DFT results

| formula | space group | case | method | specific surface energy [J m⁻²] |
|---|---|---|---|---|
| orthorhombic CaScO(BO3) | Pnma | (110) face, outermost layer a half-occupied layer of O, subsurface O | r²SCAN | 0.89 |
| BiSn3Se6 | P21/m | (001) surface, ending in Se over Bi | r²SCAN+rVV10 | 0.36 |
| Ag7ZnF12 | R-3 | (11-20) surface, ending in F over Ag | r²SCAN | 0.30 |
| Tb2Ni2Sn | P4/mbm | (201) surface, ending in Ni over Tb | r²SCAN | 1.15 |
| orthorhombic VRh2Zn(001) | Pmmm | outermost layer a half-occupied layer of Zn, subsurface Rh | r²SCAN | 2.04 |
| tetragonal protactinium diphosphide(100) | P4/nmm | outermost layer PaP2, subsurface PaP2 | r²SCAN | 1.47 |
| trigonal SrCd2Sb2(10-12) | P-3m1 | outermost layer Sb, subsurface Cd | r²SCAN+rVV10 | 0.62 |
| monoclinic AsTeS3(011) | P2_1/c | outermost layer S, subsurface Te | r²SCAN+rVV10 | 0.31 |
| monoclinic Ca2MgRuO6(10-1) | P2_1/c | outermost layer O, subsurface O | r²SCAN | 1.13 |
| LaPt3Al2 | P6/mmm | (11-21) surface, ending in half a plane of Pt over LaPt2Al2 | r²SCAN | 1.41 |
| Pr2SiO4(CN2) | P-1 | (001) surface, ending in ON over Pr | r²SCAN | 0.68 |
| orthorhombic iron monoboride(010) | Cmcm | outermost layer Fe, subsurface B | r²SCAN | 2.42 |
| orthorhombic ErCd3(010) | Cmcm | outermost layer Cd, subsurface Er | r²SCAN | 0.95 |
| rhombohedral FeRh4Si2(01-12) | R-3m | outermost layer a half-occupied layer of Fe, subsurface 2 Rh | r²SCAN | 2.08 |
| orthorhombic Gd2Ir3Al9(110) | Cmcm | outermost layer Al, subsurface GdIr2Al5 | r²SCAN | 1.75 |
| Y2CuGa2 | C2/m | (100) surface, ending in Ga (out of YGa) over Y (out of YGa) and Ga | r²SCAN | 1.48 |
| BaRh2B2 | I4/mmm | (101) surface, ending in B over Rh | r²SCAN | 1.49 |
| tetragonal Ba2ZnO2F2(001) | I4/mmm | outermost layer F, subsurface Ba | r²SCAN | 0.33 |
| orthorhombic nickel niobate(100) | Pbcn | outermost layer O, subsurface Nb | r²SCAN+U | 1.33 |
| triclinic Rb2Pb4O7(001) | P-1 | outermost layer 2 O, subsurface Pb2O | r²SCAN | 0.56 |
| CdZn4Se5 | I-4m2 | (1110) surface, ending in CdZn4Se5 over CdZn4Se5 | r²SCAN | 0.40 |
| Heusler Co2TiAl(111) | Fm-3m | outermost layer a half-occupied layer of Ti, subsurface Co | r²SCAN | 3.01 |
| trigonal MgInGaF6(11-20) | P312 | outermost layer F, subsurface F and F | r²SCAN | 0.46 |
| trigonal Ba3SrNb2O9(01-11) | P-3m1 | outermost layer a half-occupied layer of BaO, subsurface Ba | r²SCAN | 0.84 |
| orthorhombic ZrTi2N4(001) | Cmcm | outermost layer a half-occupied layer of ZrN, subsurface N | r²SCAN | 1.67 |
| orthorhombic TiTa2C3(011) | Immm | outermost layer a half-occupied layer of Ti, subsurface C | r²SCAN | 2.95 |
| orthorhombic Tl2PdSe2(110) | Pbam | outermost layer Tl, subsurface Se and Tl | r²SCAN+rVV10 | 0.40 |
| cubic double perovskite barium magnesium tungstate(111) | - | outermost layer a half-occupied layer of Mg, subsurface BaO3 | r²SCAN | 1.24 |
| orthorhombic chromium nitride(011) | Immm | outermost layer a half-occupied layer of Cr, subsurface N | r²SCAN | 3.19 |
| hexagonal CaAgSb(10-10) | P6_3mc | outermost layer a half-occupied layer of Ca, subsurface AgSb | r²SCAN+rVV10 | 1.07 |
| triclinic C20H44Li2N4(10-1) | P-1 | outermost layer H (out of C2H3), subsurface H, H, CH, H, H, C2H2 (out of C2H3) and H | r²SCAN+rVV10 | 0.10 |
| CaFe2O4-type calcium gallate(101) | - | outermost layer O (out of GaO), subsurface O, Ga (out of GaO) and Ca | r²SCAN | 1.39 |